DFT results

amorphous GaZnO_x (Ga/Zn = 1/1), O atom (bonded to 2 Ga and 1 Zn; 2.93 Å from the defect) at interstitial H (charge -1; as H on metal; nearest metals Ga at 1.6 Å, Zn at 1.7 Å, Zn at 2.7 Å, Ga at 2.7 Å and Ga at 3.2 Å)
functional: LAK on r2SCAN geometries
remark: such values missed their lab check; a learned potential made the glass; usually not the lowest form at this charge; includes a lasting rearrangement of the glass
quadrupole coupling C_Q of ¹⁷O: 4.38 MHz

amorphous InGaO_x (In/Ga = 1/5), O atom (bonded to 2 In and 1 Ga; to 1 In and 2 Ga without the defect; 2.95 Å from the defect) at an O vacancy (charge 0; the missing O was bonded to 1 In and 2 Ga; nearest metals Ga at 1.4 Å, In at 2.0 Å, Ga at 2.7 Å, Ga at 2.9 Å and Ga at 3.3 Å)
functional: LAK on r2SCAN geometries
remark: such values missed their lab check; a learned potential made the glass
quadrupole coupling C_Q of ¹⁷O: 3.50 MHz

amorphous GaZnO_x (Ga/Zn = 2/1), O atom (neighbours Ga at 1.89 Å (which has 3 O), Ga at 1.89 Å (4 O), Zn at 1.95 Å (4 O); 3.06 Å from the defect) at an O vacancy (charge 0; the missing O was bonded to 3 Ga; nearest metals Ga at 1.3 Å, Ga at 1.8 Å, Ga at 2.9 Å, Zn at 3.4 Å and Ga at 3.5 Å)
functional: LAK on r2SCAN geometries
remark: such values missed their lab check; a learned potential made the glass; includes a lasting rearrangement of the glass
quadrupole coupling C_Q of ¹⁷O: 3.81 MHz
field-gradient asymmetry η: 0.24

amorphous GaZnO_x (Ga/Zn = 5/1), O atom (bonded to 3 Ga; 2.48 Å from the defect) at interstitial H (charge -1; as H on metal; nearest metals Zn at 1.6 Å, Ga at 1.8 Å, Ga at 2.7 Å, Ga at 2.8 Å and Ga at 2.8 Å)
functional: r2SCAN
remark: such values missed their lab check; a learned potential made the glass; usually not the lowest form at this charge
quadrupole coupling C_Q of ¹⁷O: 6.63 MHz
field-gradient asymmetry η: 0.50

amorphous In-Ga-Zn oxide (In:Ga:Zn = 3:2:1), O atom (of a hydroxyl; neighbours Zn at 2.08 Å (which has 4 O), In at 2.15 Å (6 O), In at 2.32 Å (6 O); H at 0.999 Å; 1.0 Å from the defect) at interstitial H (charge +1; as a hydroxyl; nearest metals In at 2.5 Å, Zn at 2.5 Å, Zn at 2.8 Å, In at 2.9 Å and In at 3.0 Å)
functional: r2SCAN
remark: such values missed their lab check; a learned potential made the glass; the sign means little, as η is near 1
quadrupole coupling C_Q of ¹⁷O: 4.50 MHz
field-gradient asymmetry η: 0.96

amorphous In-Ga-Zn oxide (In:Ga:Zn = 10:1:1), O atom (bonded to 2 In, 1 Ga and 1 Zn; 3.01 Å from the defect) at an O vacancy holding one H (charge +1; as H on metal; the missing O was bonded to 2 In and 1 Ga; nearest metals Ga at 2.0 Å, In at 2.3 Å, In at 2.7 Å, Zn at 3.7 Å and Ga at 3.8 Å)
functional: HSE06 on r2SCAN geometries
remark: such values missed their lab check; a learned potential made the glass
quadrupole coupling C_Q of ¹⁷O: -2.63 MHz

amorphous InZnO_x (In/Zn = 1/2), O atom (bonded to 2 In and 2 Zn at 1.92 to 2.25 Å), no defects, quench #6
functional: r2SCAN with semicore states
remark: such values missed their lab check; a learned potential made the glass; the sign means little, as η is near 1
quadrupole coupling C_Q of ¹⁷O: 1.52 MHz

amorphous Ga2O3, O atom (bonded to 3 Ga; 3.50 Å from the defect) at an O vacancy (charge +2; the missing O was bonded to 3 Ga; nearest metals Ga at 1.8 Å, Ga at 2.1 Å, Ga at 2.4 Å, Ga at 2.8 Å and Ga at 3.3 Å)
functional: HSE06 on r2SCAN geometries
remark: such values missed their lab check; a learned potential made the glass; the structure isn't a minimum in HSE06; includes a lasting rearrangement of the glass
quadrupole coupling C_Q of ¹⁷O: 5.85 MHz

amorphous GaZnO_x (Ga/Zn = 1/2), O atom (of a hydroxyl; neighbours Ga at 1.94 Å (which has 5 O), Ga at 2.03 Å (6 O), Zn at 2.10 Å (4 O); H at 0.973 Å; 0.97 Å from the defect) at interstitial H (charge +1; as a hydroxyl; nearest metals Ga at 2.5 Å, Zn at 2.6 Å, Zn at 2.7 Å, Ga at 2.8 Å and Zn at 3.0 Å)
functional: r2SCAN
remark: such values missed their lab check; a learned potential made the glass; includes a lasting rearrangement of the glass
quadrupole coupling C_Q of ¹⁷O: -6.92 MHz
field-gradient asymmetry η: 0.44

amorphous InGaO_x (In/Ga = 1/1), O atom (bonded to 2 In and 1 Ga; 3.00 Å from the defect) at interstitial H (charge +1; as a hydroxyl; nearest metals In at 2.4 Å, Ga at 2.4 Å, Ga at 2.5 Å, In at 2.6 Å and In at 3.8 Å)
functional: r2SCAN
remark: such values missed their lab check; a learned potential made the glass
quadrupole coupling C_Q of ¹⁷O: 4.66 MHz
field-gradient asymmetry η: 0.45

amorphous indium gallium zinc oxide with an atomic ratio of In:Ga:Zn = 1:2:1, O atom (bonded to 1 In, 1 Ga and 1 Zn at 1.80 to 2.10 Å), no defects, quench #5
functional: r2SCAN with semicore states
remark: such values missed their lab check; a learned potential made the glass
quadrupole coupling C_Q of ¹⁷O: 4.63 MHz

amorphous indium gallium zinc oxide with an atomic ratio of In:Ga:Zn = 5:1:3, O atom (bonded to 4 In; 3.07 Å from the defect) at an O vacancy (charge +2; the missing O was bonded to 3 In and 1 Zn; nearest metals Zn at 2.2 Å, In at 2.4 Å, In at 2.5 Å, In at 2.6 Å and In at 3.0 Å)
functional: LAK on r2SCAN geometries
remark: such values missed their lab check; a learned potential made the glass
quadrupole coupling C_Q of ¹⁷O: 2.75 MHz

amorphous indium gallium zinc oxide with an atomic ratio of In:Ga:Zn = 1:3:6, O atom (bonded to 4 Zn; 3.94 Å from the defect) at an O vacancy (charge +2; the missing O was bonded to 1 Ga and 3 Zn; nearest metals Zn at 2.2 Å, Ga at 2.3 Å, Zn at 2.5 Å, Zn at 2.6 Å and Ga at 3.1 Å)
functional: r2SCAN
remark: such values missed their lab check; a learned potential made the glass; includes a lasting rearrangement of the glass; the sign means little, as η is near 1
quadrupole coupling C_Q of ¹⁷O: 1.67 MHz
field-gradient asymmetry η: 0.95

amorphous InGaO_x (In/Ga = 2/1), O atom (neighbours Ga at 1.87 Å (which has 4 O), Ga at 1.91 Å (4 O), In at 2.33 Å (6 O), In at 2.37 Å (7 O); 3.96 Å from the defect) at an O vacancy (charge 0; the missing O was bonded to 3 In and 1 Ga; nearest metals In at 2.0 Å, In at 2.1 Å, In at 2.1 Å, Ga at 2.3 Å and Ga at 4.0 Å)
functional: HSE06 on r2SCAN geometries
remark: such values missed their lab check; a learned potential made the glass; it may ionize in a larger cell
quadrupole coupling C_Q of ¹⁷O: -4.06 MHz
field-gradient asymmetry η: 0.15

amorphous In-Zn oxide (In:Zn = 2:1), O atom (bonded to 3 In and 1 Zn; 3.65 Å from the defect) (the higher in coupling of 2 such) at interstitial H (charge -1; as a hydroxyl; nearest metals Zn at 2.5 Å, In at 2.5 Å, Zn at 2.5 Å, In at 2.9 Å and Zn at 3.1 Å)
functional: HSE06 on r2SCAN geometries
remark: such values missed their lab check; a learned potential made the glass; it may ionize in a larger cell; metals trap two of the electrons, and in HSE06 such forms are almost never as stable as charge +1
quadrupole coupling C_Q of ¹⁷O: 2.08 MHz

amorphous indium gallium zinc oxide with an atomic ratio of In:Ga:Zn = 3:1:1, O atom (bonded to 1 In and 2 Ga at 1.82 to 2.08 Å), no defects, quench #8
functional: r2SCAN with semicore states
remark: such values missed their lab check; a learned potential made the glass
quadrupole coupling C_Q of ¹⁷O: 5.79 MHz